Simulation summary

Formula	Symmetry	System	Functional	Remark	Result
Heusler MnCo₂Sn	-	As at the Mn position, substitution level 1/8	PBEsol+DMFT	-	largest long-lived d-shell local moment in the paramagnetic state 3.600 μB; maximum short-time (τ = 0) d-shell moment 3.740 μB
IrCoPbO₆	P312	-	PBEsol+DMFT	-	largest long-lived d-shell local moment in the paramagnetic state 0.072 μB; maximum short-time (τ = 0) d-shell moment 1.223 μB
Fe₄IrCoSi₂	P4̄m2	neutral Ir vacancy defect, cell size N_atoms = 32	PBEsol+DMFT	-	largest long-lived d-shell local moment in the paramagnetic state 2.479 μB; maximum short-time (τ = 0) d-shell moment 2.711 μB
RbCo2Se2	I4/mmm	S substituting for Se, 1 in 10	PBEsol+DMFT	-	largest long-lived d-shell local moment in the paramagnetic state 0.687 μB; maximum short-time (τ = 0) d-shell moment 1.589 μB
Mo5B2As	I4/mcm	-	PBEsol+DMFT	-	largest long-lived d-shell local moment in the paramagnetic state 0.122 μB; maximum short-time (τ = 0) d-shell moment 1.748 μB; QP mass enhancement 1.119
Sc₃Ir₂Co	P3̄m1	-	PBEsol+DMFT	-	largest long-lived d-shell local moment in the paramagnetic state 0.392 μB; maximum short-time (τ = 0) d-shell moment 1.452 μB
ilmenite nickel(II) titanate(112̄0)	R3̄	7.5-Å-thick slab	PBEsol+DMFT	not the ground state	largest long-lived d-shell local moment in the paramagnetic state 1.873 μB; maximum short-time (τ = 0) d-shell moment 1.913 μB
ZrTi₄NbN₆	P2/m	-	PBEsol+DMFT	-	largest long-lived d-shell local moment in the paramagnetic state 0.119 μB; maximum short-time (τ = 0) d-shell moment 1.601 μB